Q: What does r²SCAN give for the complex formed by a B-on-Si substitution and a Cl-on-C substitution in 4H-SiC (space group #186) (4H polytype, charge +1, C1 symmetry, atom: the defect's B, with 3 C as neighbours)?
A: The maximum eigenvalue of the atom's 3×3 on-site Hessian block (all other atoms frozen) is 22.4 eV/Å², the middle eigenvalue of the on-site force-constant matrix with all other atoms held fixed is 21.4 eV/Å² and the on-site force constant along the softest direction (all other atoms fixed) is 12.7 eV/Å².

Q: What does r²SCAN give for CuAl2 (θ phase) (211) twin boundary with Pd on Al sites (substituting on the most open Al site, one solute atom per 0.74 nm²) (remark: not checked against measurements)?
A: The ΔE_seg from a substitutional site in bulk CuAl2 (negative = attractive) is -0.39 eV.

Task: estimate the r²SCAN result for an In atom (bonded to 5 O; 2.83 Å from the defect) at an O vacancy holding one H (charge -1; as H on metal; the missing O was bonded to 2 In and 2 Zn; nearest metals In at 1.7 Å, In at 2.0 Å, Zn at 2.3 Å, Zn at 2.9 Å and Ga at 3.6 Å) in amorphous In-Ga-Zn oxide (In:Ga:Zn = 5:1:3) (remark: not checked against measurements; a learned potential made the glass; it may ionize in a larger cell; metals trap two of the electrons, and in HSE06 such forms are almost never as stable as charge +1; without the cell's charged background, about 0.2 eV higher per unit of positive charge; with the core hole its sign may differ).
Answer: initial-state In 1s core-level shift (CLS) from the mean In binding energy in the defect-free film 0.27 eV and initial-state ΔBE(In 1s) vs. the same atom without the defect 0.10 eV

Task: estimate the r2SCAN on r2SCAN+rVV10 geometries result for a surface F atom (bonded to Hf; accepting an H bond from N; 1.7 Å below the adsorbate-free surface's top heavy atom) beside intact adsorbed HNMe2 on amorphous HfO2 with 6.7 F atoms/nm² (coverage 0.84 per nm²) (remark: one small patch, and a learned potential made the glass; the surface is metastable, as it has a lower form; a bond of the surface opens).
Answer: atoms-in-molecules (AIM) charge on F in the ground state -0.75 e and q_Bader(F) with the core hole (hole charge included) 0.02 e

Task: estimate the DD-RSH-CAM result for an Ag-on-Si substitution in zircon-type ZrSiO4 (remark: not converged with the cell's size; less sure for a partly filled d or f shell; the carriers may be the host's own; a charge may not be stable).
Answer: (2+/3+) thermodynamic transition level above the valence band edge 1.10 eV and (2+/3+) thermodynamic transition level below the conduction band edge 6.90 eV

Q: What does transition-state theory with Eckart tunneling on r2SCAN-D4//ωB97X-D3(BJ) give for the gas-phase protolysis RuF5 + HCOOH → Ru(HCOO)F4 + HF (remark: the same calculation in ωB97M-V missed its lab check on rates; overstated, as the saddle lies below the reactants)?
A: The log10 k_HPL at 100 °C (k in cm³/molecule/s) is -9.4, the log10 k_HPL at 200 °C (k in cm³/molecule/s) is -9.4, the log10 k_HPL at 300 °C (k in cm³/molecule/s) is -9.5 and the log10 k_HPL at 400 °C (k in cm³/molecule/s) is -9.9.

Q: What does HSE06 ΔSCF on r2SCAN+rVV10 geometries give for a surface Al atom (bonded to F and 4 O, and to Cl of the adsorbate; 1.9 Å below the adsorbate-free surface's top heavy atom) beside intact adsorbed Cl2 on amorphous Al2O3 with 7.2 F atoms/nm² (coverage 0.90 per nm²) (remark: its lab check passed, but had no case like this; one small patch, and a learned potential made the glass; the surface is metastable, as it has a lower form)?
A: The binding energy offset of the aluminum 2p3/2 photoemission peak from the substrate's own peak is 0.75 eV.

Task: estimate the HSE06 result for the complex formed by a Ca-on-Al substitution and an Al-site vacancy in AlN (net spin 1 μB at charge -1 and 2 μB at charge -2, in a metastable form at charge -2) (remark: a lower electronic state was found; the pair isn't bound at some charges; such values missed their lab check).
Answer: emission bandwidth at 0 K for hole capture by a center of charge -2 0.60 eV